Computed values

Compound	Symmetry	System	Theory	Remark	Result	expt.
InSe	P63mc	-	PBE	doubtful	mean Fermi velocity 4.052 10⁵ m/s	-
TiO2	No. 154	+2.4% biaxial strain in the (0001) plane, other dimensions held	PBEsol	doubtful	hole mass (harmonic mean over directions) 1.668 m_e	unstrained TiO2 (anatase, I41/amd): hole mass = 0.8 m_e (298 K)
ZrHfSeS3O2	-	two-dimensional crystal	GLLB-SC	-	calculated smallest direct gap 2.495 eV	-
PbMgO3	No. 161	-	GW (G0W0 from PBE)	-	calculated smallest direct gap 1.840 eV	-
VKOS	No. 25	-	PBEsol	-	volume 20.6 Å³/atom	-
SnSi7C8	P3m1	+1.2% biaxial strain in the (0001) plane	GFN1-xTB (tight binding)	-	volume 11.7 Å³/atom	-
HgAg2SiO4	No. 7	-0.8% uniaxial strain along [010]	PBEsol	-	lattice constant a 5.417 Å; lattice constant b 6.131 Å; lattice constant c 8.586 Å; density 7.538 g/cm³; mean distance to the nearest neighbour 1.882 Å; shortest distance from Hg to its first shell of neighbours 2.248 Å	-
Ga4N3As	No. 25	-	GFN1-xTB (tight binding)	-	volume 15.2 Å³/atom	-
NbYO4	No. 4	-2.4% biaxial strain in the (100) plane	GW (G0W0 from PBE)	-	calculated smallest direct gap 3.839 eV	unstrained NbYO4 (C2/c): optical gap = 4.4 eV (luminescence excitation spectrum)
VNb2Hf2N5	No. 139	-	PW91	-	net moment 0.12 μB/atom	-
BiSbSe3	R3m	-	PET-OMat-S+D3(BJ) (machine-learned potential)	-	elastic constant C44 22.01 GPa; Poisson's ratio (Hill average) 0.288	-
cubic HfCaO3	-	at 9 GPa	LDA	doubtful	hole mass (harmonic mean over directions) 1.170 m_e	-
WNb	No. 67	-	PBEsol	-	energy of formation -0.05 eV/atom	-
B2 CoAl	Pm-3m	+1.5% uniaxial strain along [111]	PBEsol	-	density of states within about 0.2 eV of the Fermi level 0.432 states/eV per atom; mean Fermi velocity 3.173 10⁵ m/s; energy relative to the unstrained cell 2.707 meV/atom; uniaxial stress, positive in tension 5.124 GPa	-
Ti2PbSrS6	No. 123	at 3 GPa	PBEsol	-	density of states within about 0.2 eV of the Fermi level 0.285 states/eV per atom	-
ZrHf3S8	No. 71	-	PBE	-	energy of formation -1.45 eV/atom	-